Formula; Symmetry; Method; Result
Ga2Ti5Sb; I4/mcm, no. 140; DFT (r2SCAN); "⟨V_Bader⟩(Ti) 13.1 Å³; ⟨V_Bader⟩(Ga) 21.4 Å³; ⟨V_Bader⟩(Sb) 29.4 Å³"
Tl2ErBiS4; P2/m; r2SCAN+rVV10; "⟨V_Bader⟩(Tl) 29.3 Å³; ⟨V_Bader⟩(Er) 15.1 Å³; ⟨V_Bader⟩(Bi) 21.6 Å³; ⟨V_Bader⟩(S) 28.2 Å³"